When a perovskite SrTiO₃ supercell of 8 formula units with 1 Ti replaced by Al and another 1 by Nb (cell relaxed to zero stress, most favorable configuration found, in space group Pm, pseudocubic coordinate system with a ≤ b ≤ c) is calculated with r2SCAN+rVV10 (remark: not checked against measurements; the cell is polar, so this may be a frozen ferroelectric's response; omits the quantum motion that keeps real SrTiO3 non-polar; includes local shifts around the defects), the P_ionic from formal oxidation states is 4.9 μC cm⁻².

We ran DFT (LDA) on perovskite-type SrTiO₃ ((110) thin film at a biaxial misfit strain of 0%, Cm symmetry, a ≤ b in pseudocubic notation) (remark: not checked against measurements; functionals disagree on how polar it is; the cell is polar, so this may be a frozen ferroelectric's response; its symmetry isn't settled; omits the quantum motion that keeps real SrTiO3 non-polar) and found that its P_ionic from formal oxidation states is 1.0 μC cm⁻².

When rutile-phase TiO₂ doped substitutionally with 1 Al in place of Ti and interstitially with 1 H per 8 formula units (lowest-energy configuration found, (110) film epitaxially strained to SnO₂, space group P1, axes of the ideal rutile cell with a ≤ b) is calculated with DFT (LDA) (remark: not checked against measurements; the cell is polar, so this may be a frozen ferroelectric's response; undoped rutile TiO2 comes out much too soft; includes local shifts around the defects), the P_ionic from formal oxidation states is 21.4 μC cm⁻².

When rutile-phase TiO₂ with 1 substitutional Zr on the Ti sublattice per 8-formula-unit supercell (film orientation (110), coherent with IrO₂ substrate, space group P1, ideal rutile basis with a ≤ b) is calculated with DFT (LDA) (remark: not checked against measurements; for one orientation of the dopants; the cell is polar, so this may be a frozen ferroelectric's response; undoped rutile TiO2 comes out much too soft; includes local shifts around the defects), the P_ionic from formal oxidation states is 20.4 μC cm⁻².

When a coherent rutile TiO₂/ZrO₂ multilayer with periodic (110) stacking (1/3 cation monolayers per period, unstressed, Pm symmetry, axes as in the undistorted rutile cell, a ≤ b) is calculated with r2SCAN+rVV10 (remark: not checked against measurements; the cell is polar, so this may be a frozen ferroelectric's response; undoped rutile TiO2 comes out much too soft), the P_ionic from formal oxidation states is 8.5 μC cm⁻².

We ran DFT-PBEsol on a rutile cell of 16 TiO₂ formula units with 1 Ti replaced with Sr and 1 O atom removed (minimum-energy configuration among those examined, no residual stress, sp. gr. Cm, rutile parent-cell axes (a ≤ b)) (remark: not checked against measurements; the rutile cell is partly reconstructed; the rutile cell can't hold a distortion that may lower it; the cell is polar, so this may be a frozen ferroelectric's response; undoped rutile TiO2 comes out much too soft; includes local shifts around the defects) and found that its P_ionic from formal oxidation states is 14.8 μC cm⁻².

When a rutile cell of 12 TiO₂ formula units with 1 Ti replaced with Zn and 1 O atom removed (lowest-energy configuration found, zero stress, space group Pm, axes of the ideal rutile cell with a ≤ b) is calculated with r2SCAN+rVV10 (remark: not checked against measurements; the cell is polar, so this may be a frozen ferroelectric's response; undoped rutile TiO2 comes out much too soft; includes local shifts around the defects), the P_ionic from formal oxidation states is 10.4 μC cm⁻².

We ran DFT (LDA) on rocksalt MgO with 4 Mg replaced by Sr in a supercell of 16 formula units (solid solution modeled by a single SQS, zero applied stress, Cm space group, a ≤ b ≤ c in pseudocubic notation) (remark: not checked against measurements; the cell is polar, so this may be a frozen ferroelectric's response; includes local shifts around the defects) and found that its P_ionic from formal oxidation states is 5.9 μC cm⁻².

When a rutile cell of 16 TiO₂ formula units with 2 Ti replaced with Al and 1 O atom removed ((101) film, biaxial strain ε = +2%, minimum-energy configuration among those sampled, P1, ideal rutile coordinate system) is calculated with DFT (LDA) (remark: not checked against measurements; the rutile cell can't hold a distortion that may lower it; for one orientation of the dopants; the cell is polar, so this may be a frozen ferroelectric's response; undoped rutile TiO2 comes out much too soft; includes local shifts around the defects), the P_ionic from formal oxidation states is 8.3 μC cm⁻².

When a perovskite SrTiO₃ supercell of 8 formula units with 1 Ti replaced by Sc and another 1 by Ta (most stable configuration found, fully relaxed, P1 symmetry, pseudocubic a ≤ b ≤ c) is calculated with r2SCAN+rVV10 (remark: not checked against measurements; functionals give different space groups; the cell is polar, so this may be a frozen ferroelectric's response; omits the quantum motion that keeps real SrTiO3 non-polar; includes local shifts around the defects), the P_ionic from formal oxidation states is 11.0 μC cm⁻².

When Ruddlesden-Popper Sr5Ti4O13 ((001) film clamped to the lattice of SrRuO3, space group Ccc2, the ideal Ruddlesden-Popper cell's axes a ≤ b) is calculated with r2SCAN+rVV10 (remark: not checked against measurements; functionals disagree on whether it's polar; the cell is polar, so this may be a frozen ferroelectric's response; its symmetry isn't settled), the P_ionic from formal oxidation states is 3.3 μC cm⁻².

We ran DFT (LDA) on rutile-phase TiO₂ with 2 substitutional Si on the Ti sublattice per 8-formula-unit supercell (one quasirandom arrangement, vanishing stress tensor, sp. gr. Cm, ideal rutile crystal axes labeled so that a ≤ b) (remark: not checked against measurements; the cell is polar, so this may be a frozen ferroelectric's response; its symmetry isn't settled; undoped rutile TiO2 comes out much too soft; includes local shifts around the defects) and found that its P_ionic from formal oxidation states is 3.7 μC cm⁻².